First-principles data

Formula, Case, Theory, Remark, Thermodynamic threshold energy at 0 K [eV]
gas-phase ion-pair dissociation e⁻ + WFCl4 → WFCl3⁺ + Cl⁻ + e⁻, -, B2GP-PLYP-D3(BJ)//ωB97X-D3(BJ), not checked against measurements, 7.72
gas-phase ion-pair dissociation e⁻ + HfF2 → HfF⁺ + F⁻ + e⁻, -, CCSD(T)//ωB97X-D3(BJ), not checked against measurements; the spin-orbit correction may lower a closed shell slightly too much, 10.68
the gas-phase dissociative electron attachment e⁻ + SiH3OO → O2 + SiH3⁻, parent molecule: silylperoxyl radical, r2SCAN-D4//ωB97X-D3(BJ), not checked against measurements, 0.54
the gas-phase dissociative ionization e⁻ + ZnCl2(thf) → ZnCl2⁺ + THF + 2 e⁻, thf: tetrahydrofuran, ωB97M-V//ωB97X-D3(BJ), not checked against measurements, 12.53
gas-phase dissociative ionization e⁻ + In(allyl)Me → In(allyl)⁺ + CH3 + 2 e⁻, -, ωB97M-V//ωB97X-D3(BJ), not checked against measurements, 7.76
gas-phase dissociative electron attachment e⁻ + PhCF3 → C7H5F2 (SMILES F[C](F)c1ccccc1) + F⁻, parent molecule: trifluoromethylbenzene, B2GP-PLYP-D3(BJ)//ωB97X-D3(BJ), not checked against measurements; spin-contaminated, 1.79
gas-phase dissociative ionization e⁻ + BEt2 → BEt + C2H5⁺ + 2 e⁻, -, CCSD(T)//ωB97X-D3(BJ), not checked against measurements, 11.05
gas-phase dissociative ionization e⁻ + PO(OMe) → P(OMe) + O⁺ + 2 e⁻, -, PBE0-D3(BJ)//ωB97X-D3(BJ), not checked against measurements, 20.70
gas-phase dissociative electron attachment e⁻ + Zn(NMe2)2 → Zn(NMe2) + NMe2⁻, -, r2SCAN-D4//ωB97X-D3(BJ), not checked against measurements, 2.33
gas-phase electron-impact dissociative ionization FeH(CO)4 + e⁻ → H⁺ + Fe(CO)4 + 2e⁻, -, B2GP-PLYP-D3(BJ)//ωB97X-D3(BJ), not checked against measurements; a ground state's spin is unsure; spin-contaminated, 16.66
gas-phase dissociative ionization e⁻ + TaCl5(NMe3) → TaCl5 + NMe3⁺ + 2 e⁻, -, PBE0-D3(BJ)//ωB97X-D3(BJ), not checked against measurements, 8.58
the gas-phase dissociative ionization e⁻ + Cu(N2) → Cu⁺ + N2 + 2 e⁻, -, r2SCAN-D4//ωB97X-D3(BJ), not checked against measurements, 8.29
the gas-phase dissociative ionization e⁻ + V(vinyl)Cl3 → V(vinyl)Cl2 + Cl⁺ + 2 e⁻, -, CCSD(T)//ωB97X-D3(BJ), not checked against measurements; some of this molecule's thresholds have a large triples correction, 16.27
gas-phase dissociative electron attachment e⁻ + Rh(dmae) → Rh + dmae⁻, dmae: 2-dimethylaminoethoxo, PBE0-D3(BJ)//ωB97X-D3(BJ), not checked against measurements; a ground state's spin is unsure; an atom's spin-orbit lowering may be too small, 1.42
the gas-phase dissociative electron attachment e⁻ + ZnH(tBu) → Zn(tBu) + H⁻, -, ωB97M-V//ωB97X-D3(BJ), not checked against measurements, 2.45
the gas-phase dissociative electron attachment e⁻ + MoCl(NH2) → MoCl⁻ + NH2, -, ωB97M-V//ωB97X-D3(BJ), not checked against measurements; a ground state's spin is unsure, 2.24
gas-phase ion-pair formation e⁻ + Zr(NH2)(NMe2) → Zr(NH2)⁺ + NMe2⁻ + e⁻, -, PBE0-D3(BJ)//ωB97X-D3(BJ), not checked against measurements; a ground state's spin is unsure, 9.32
gas-phase dissociative electron attachment e⁻ + HfCpMe → HfCp⁻ + CH3, -, B2GP-PLYP-D3(BJ)//ωB97X-D3(BJ), not checked against measurements; spin-contaminated, 2.79
the gas-phase dissociative electron attachment e⁻ + isoprene → CH2CHCCH2 + CH3⁻, "parent molecule: 2-methyl-1,3-butadiene", r2SCAN-D4//ωB97X-D3(BJ), not checked against measurements, 3.54
the gas-phase ion-pair formation e⁻ + Te(tBu)F → TeF⁻ + tBu⁺ + e⁻, -, B2GP-PLYP-D3(BJ)//ωB97X-D3(BJ), not checked against measurements, 6.76
the gas-phase ion-pair formation e⁻ + SiOF → SiF⁺ + O⁻ + e⁻, -, B2GP-PLYP-D3(BJ)//ωB97X-D3(BJ), not checked against measurements, 11.61
gas-phase dissociative electron attachment e⁻ + As(vinyl)3 → As(vinyl)2 + C2H3⁻, -, B2GP-PLYP-D3(BJ)//ωB97X-D3(BJ), not checked against measurements, 2.30
gas-phase dissociative electron attachment e⁻ + MgH(OEt) → Mg(OEt) + H⁻, -, B2GP-PLYP-D3(BJ)//ωB97X-D3(BJ), not checked against measurements, 2.35
the gas-phase dissociative ionization e⁻ + NEtMe2 → CH3N(CH2)CH2CH3 + H⁺ + 2 e⁻, parent molecule: ethyldimethylamine, PBE0-D3(BJ)//ωB97X-D3(BJ), -, 17.36
gas-phase dissociative electron attachment e⁻ + SiH2Me2 → SiH2Me + CH3⁻, -, B2GP-PLYP-D3(BJ)//ωB97X-D3(BJ), not checked against measurements, 3.80
gas-phase electron-impact dissociative ionization CdS + e⁻ → S⁺ + Cd + 2e⁻, -, r2SCAN-D4//ωB97X-D3(BJ), not checked against measurements, 11.54
the gas-phase dissociative electron attachment e⁻ + SiMe2(OMe)2 → SiMe2(OMe) + OCH3⁻, -, CCSD(T)//ωB97X-D3(BJ), not checked against measurements, 3.73
the gas-phase dissociative electron attachment e⁻ + AlH3(OH2) → AlH3⁻ + H2O, -, CCSD(T)//ωB97X-D3(BJ), not checked against measurements, 0.38
dissociative attachment process e + POBr → Br⁻ + PO in the gas phase, -, B2GP-PLYP-D3(BJ)//ωB97X-D3(BJ), not checked against measurements, -0.22
gas-phase dissociative electron attachment e⁻ + AlCl2(NMe2) → AlCl2⁻ + NMe2, -, CCSD(T)//ωB97X-D3(BJ), not checked against measurements, 1.73
gas-phase dissociative electron attachment e⁻ + Pd(hfac) → Pd⁻ + hfac, hfac: hexafluoroacetylacetonato, r2SCAN-D4//ωB97X-D3(BJ), not checked against measurements, 2.63
gas-phase ion-pair dissociation e⁻ + RuBr2(CO)3 → RuBr(CO)3⁺ + Br⁻ + e⁻, -, ωB97M-V//ωB97X-D3(BJ), not checked against measurements, 7.11